Formula, Symmetry, Functional, Enthalpy of formation [eV atom⁻¹]
monoclinic Mg3HfPd4Cd2, "C2/m, monoclinic", DFT-PBEsol, -0.56
monoclinic CsY30N30, "C2/m, monoclinic", r²SCAN+rVV10, -1.93